First-principles data

Within PBEsol, Ga2In3P3Sb2 (space group R3m) (+3% uniaxial strain along [1-100], other dimensions held) is found to have a lowest optical phonon at the zone centre (negative if imaginary) of 26.40 cm⁻¹.